Calculated properties

| crystal | symmetry | system | experiment | theory | remark | m_e* [m_e] |
|---|---|---|---|---|---|---|
| Cu₂ScGaO₄ | P3̄m1 | - | - | PBE | - | 0.47 |
| ordered Mg₀.₁₂₅Cd₀.₂₅Zn₀.₆₂₅Te | P3m1 | - | - | PBEsol | - | 0.08 |
| TiSiC2 | P3m1 | - | - | r²SCAN | doubtful | 0.96 |
| Al7P4As2Sb | P1 | on the lattice of Ga7P4As2Sb | - | PBE | doubtful | 0.33 |
| ordered PbHf₀.₅Ti₀.₅O₃ | P4/mmm | - | - | revTPSS | doubtful | 0.71 |
| Li₆SbBi | R3̄m | +1% biaxial (0001) strain at constant perpendicular cell length | - | PBE | - | 0.33 |
| ordered Zr₀.₅Ti₀.₅O₂ | I4₁/amd | (100) plane strained biaxially by +1% | - | LDA | - | 1.22 |
| SnCdO₂ | P4mm | in the SnZnO₂ lattice | - | vdW-DF | doubtful | 0.42 |
| ordered MgZr₀.₅Ti₀.₅O₃ | Amm2 | - | - | PBE | - | 0.53 |
| Ga₄Al₂P₅As | Pmm2 | [010] axis strained by -1.5%, remaining dimensions unchanged | - | PBEsol | - | 0.36 |
| Cd4S3Se | Pm | - | - | LDA | - | 0.10 |
| BaSrTi2O6 | P4/mmm | - | - | PBEsol | - | 0.55 |
| Ba₂TiSnO₆ | Fm3̄m | - | - | PBE | doubtful | 0.47 |
| W4Se7Te | P3m1 | -3% biaxial strain in the (0001) plane | - | GFN1-xTB (tight binding) | - | 0.43 |
| PbZnO2 | P4/nmm | - | - | PBE+D3(BJ) | - | 0.22 |
| γ-Si3N4 | Fd-3m | - | Si3N4 (amorphous): electron mass = 0.5 m_e (film, approximate value) | PBE | - | 0.39 |
| CuAlSn2P4 | I-4 | - | - | PBEsol | doubtful | 0.08 |
| Sr2BiTaO6 | Pmm2 | - | - | LDA | doubtful | 0.96 |
| ordered LiTa₀.₅Nb₀.₅O₃ | R3 | - | - | PBEsol | doubtful | 1.23 |
| BiTeF | P6₃mc | - | - | PBEsol | - | 0.26 |
| Cs₂ZnBr₄ | Pnma | uniaxial strain ε = +1.5% along [010] | - | r²SCAN | - | 0.38 |
| ordered Ge₀.₂₅Si₀.₇₅O₂ | C2/m | (001) plane strained biaxially by +1% | - | PBE+D3(BJ) | - | 0.42 |
| WMoO6 | P21 | +1.5% uniaxial strain along [100] | - | r²SCAN | doubtful: the cells may differ in a second way, such as a distortion that only some of them made, so their differences needn't come from the stated change | 0.51 |
| InGaScAlO₆ | Cm | (001) plane strained biaxially by +2.4% | - | r²SCAN | - | 0.35 |
| AlGaO3 | R3c | +1.2% biaxial strain in the (0001) plane | - | r²SCAN | - | 0.34 |
| ordered MoS₀.₅Se₁.₅ | Imm2 | (010) plane strained biaxially by +2% | - | r²SCAN | - | 0.61 |
| AgScO₂ | I4₁/amd | - | - | r²SCAN | - | 0.38 |
| Hf₃SnS₃Se₅ | P3m1 | - | - | LAK | - | 0.55 |
| scheelite SrWO₄ | - | (001) plane strained biaxially by -3% | - | r²SCAN | - | 3.55 |
| γ-P₃N₅ | - | (001) plane strained biaxially by -2.4% | - | PBE+D3(BJ) | - | 1.06 |
| KBiTi₂O₆ | C2/m | in the KBiZr₂O₆ lattice | - | r²SCAN+D3(BJ) | doubtful | 1.83 |
| CdBr₂ | - | free-standing 2D crystal, in the CdCl₂ lattice | - | r²SCAN | - | 0.38 |